compound, space group, case, theory, remark, result
TiAgCuAl₉, P4mm, "neutral missing Al atom (next to 8 Al, 2 Cu and 2 Ti), periodic cell with 24 atoms", HSE06, -, electronic density of states near the Fermi level (within about 0.4 eV) 0.382 states/eV per atom
Co2AgS4, I41/amd, -, HSE06, -, electronic density of states near the Fermi level (within about 0.4 eV) 0.340 states/eV per atom
V₂MoSi, P4₂/mmc, "neutral missing Mo atom, periodic cell with 32 atoms", MS0, "doubtful: the average over energy may be far from the value at the Fermi level itself, and can even change the other way", electronic density of states near the Fermi level (within about 0.4 eV) 0.710 states/eV per atom
FeIrO4, I41md, -, PBEsol, -, electronic density of states near the Fermi level (within about 0.4 eV) 0.529 states/eV per atom; highest spin moment of any atom 1.063 μ_B
CoRh₇Al₈, I4/mmm, dopants on nearby sites, r²SCAN+rVV10, -, electronic density of states near the Fermi level (within about 0.4 eV) 0.316 states/eV per atom; pair binding energy (negative = bound) -0.045 eV
Mg8YAg4, C2/m, "neutral Mg-on-Ag antisite, 26-atom cell", OFR2, -, electronic density of states near the Fermi level (within about 0.4 eV) 0.495 states/eV per atom
TiNb₂Mo₆, P3̄1m, -, LDA, -, electronic density of states near the Fermi level (within about 0.4 eV) 0.725 states/eV per atom
Chevrel-phase YMo₆Se₈, -, "neutral missing Mo atom, periodic cell with 30 atoms", r²SCAN+rVV10, "doubtful: the average over energy may be far from the value at the Fermi level itself, and can even change the other way", electronic density of states near the Fermi level (within about 0.4 eV) 0.293 states/eV per atom